Calculated properties

TiTa (No. 166); PET-MAD-S 1.6 (machine-learned potential); formation energy: 0.1 eV per atom
FeCo2Ni3 (No. 12); GGA-PBEsol; formation energy: 0.0 eV per atom
TiMoN2 (P63/mmc); GGA-PBEsol; formation energy: -1.2 eV per atom
ScBN2 (P-6m2); rev-vdW-DF2; formation energy: 0.2 eV per atom
NiRh2 (No. 139); GGA-PBEsol; formation energy: 0.0 eV per atom
ZrTi3Mo4Si8 (No. 5); MACE-MPA-0 (machine-learned potential) (remark: doubtful: it relaxed to a cell whose proportions differ from the given one's by over 8%); formation energy: -0.4 eV per atom
Sc5Al3N8 (No. 6); GGA-PBE; formation energy: -1.6 eV per atom
CaZnPI (No. 160); AM05; formation energy: -0.9 eV per atom